| formula | system | functional | remark | upper-bound log10 k(p→∞) at 200 °C, with k in s⁻¹ | upper-bound log10 k(p→∞) at 300 °C, with k in s⁻¹ | upper-bound log10 k(p→∞) at 400 °C, with k in s⁻¹ |
|---|---|---|---|---|---|---|
| the gas-phase reaction BiH2(SiH3) → BiH2 + SiH3 | - | a collision-limit estimate on ωB97M-V//PBE0-D3(BJ) | not checked against measurements | -6.7 | -2.5 | 0.4 |
| the gas-phase reaction [InH]2 → 2 InH | - | a collision-limit estimate on CCSD(T)//PBE0-D3(BJ) | not checked against measurements | 3.5 | 5.6 | 7.1 |
| gas-phase reaction RhCp(C2H4)(CO) → RhCp(C2H4) + CO | - | a collision-limit estimate on ωB97M(2)//PBE0-D3(BJ) | not checked against measurements | -5.8 | -1.6 | 1.2 |
| the gas-phase reaction ReBr → Re + Br | - | a collision-limit estimate on ωB97M-V//PBE0-D3(BJ) | not checked against measurements; a ground state's spin is unsure | -11.3 | -6.9 | -3.7 |
| gas-phase reaction [Zn(NH2)2]2 → 2 Zn(NH2)2 | - | a collision-limit estimate on CCSD(T)//PBE0-D3(BJ) | not checked against measurements | 2.3 | 5.2 | 7.2 |
| gas-phase reaction BH2(SiH3) → BH(SiH3) + H | - | a collision-limit estimate on ωB97M(2)//PBE0-D3(BJ) | not checked against measurements | -30.2 | -22.0 | -16.2 |
| gas-phase reaction NiCl2(NH2Me) → NiCl2 + MeNH2 | - | a collision-limit estimate on PBE0-D3(BJ) | not checked against measurements | 2.4 | 4.9 | 6.7 |
| gas-phase reaction [B(SiH3)3]2 → 2 B(SiH3)3 | - | a collision-limit estimate on PBE0-D3(BJ) | not checked against measurements | -6.3 | -1.5 | 1.9 |
| gas-phase reaction SiF3(dmp) → SiF3 + dmp | dmp: 3-dimethylaminopropyl | a collision-limit estimate on ωB97M(2)//PBE0-D3(BJ) | not checked against measurements | -26.8 | -18.4 | -12.6 |
| gas-phase reaction Sb(SiMe3)3 → Sb(SiMe3)2 + SiMe3 | - | a collision-limit estimate on ωB97M-V//PBE0-D3(BJ) | not checked against measurements | -9.6 | -4.3 | -0.7 |
| gas-phase reaction GeMe2(NMe2)2 → GeMe2(NMe2) + NMe2 | - | a collision-limit estimate on ωB97M-V//PBE0-D3(BJ) | not checked against measurements | -13.4 | -7.6 | -3.5 |
| the gas-phase reaction Zr(OMe)4(NH2Me) → Zr(OMe)4 + MeNH2 | - | a collision-limit estimate on CCSD(T)//PBE0-D3(BJ) | not checked against measurements | 9.9 | 11.2 | 12.0 |
| gas-phase reaction TiBr(NMe2)3 → Ti(NMe2)3 + Br | - | a collision-limit estimate on ωB97M(2)//PBE0-D3(BJ) | not checked against measurements | -30.3 | -22.0 | -16.2 |
| gas-phase reaction MgCl(NMe2) → MgCl + NMe2 | - | a collision-limit estimate on PBE0-D3(BJ) | not checked against measurements | -9.9 | -5.0 | -1.6 |
| gas-phase reaction ScF3 → ScF2 + F | - | a collision-limit estimate on PBE0-D3(BJ) | not checked against measurements | -53.7 | -41.3 | -32.6 |
| gas-phase reaction AlEt2Cl → AlEt2 + Cl | - | a collision-limit estimate on r2SCAN-D4//PBE0-D3(BJ) | not checked against measurements | -39.0 | -29.3 | -22.4 |